First-principles data

crystal, system, theory, remark, result
free-standing (101) slab of polar orthorhombic (Pca21) Hf0.5Zr0.5O2 with 8 cation layers, "Ps along c, interleaved Hf and Zr atomic layers, each surface carrying 2 H2O and the positive one donating 1 H⁺ to the negative one, counts per 37 Å² cell", LDA on r2SCAN+rVV10 geometries, not checked against measurements; sensitive to the arrangement of H, E_vac at the face with positive polarisation charge referenced to E_vac at the face with negative polarisation charge 1.14 eV
free-standing (101) slab of polar orthorhombic (Pca21) ZrO2 with 8 cation layers, "polar axis along c, N-for-O substitution on the positive face and H⁺ adsorption on the negative face, 1 of each per 37 Å² cell", r2SCAN+rVV10, not checked against measurements; sensitive to the arrangement of H, "E_vac at the face with positive polarisation charge referenced to E_vac at the face with negative polarisation charge 0.44 eV; IE shift vs. bare film (from bulk Ev, avg. of both faces) -0.54 eV"